First-principles data

SnInAu4Sb2 (I4/mmm) | DFT (r2SCAN) | interband ε2 (0.5 eV): 59 | interband ε2 (0.75 eV): 37 | interband ε2 (1 eV): 27 | interband ε2 (1.25 eV): 27 | interband ε2 (1.5 eV): 29 | interband ε2 (2 eV): 26
AlMn5 (Cmmm) | DFT (r2SCAN) | log moment slope with log volume: 0.63 | hydrostatic bulk modulus: 86.7 GPa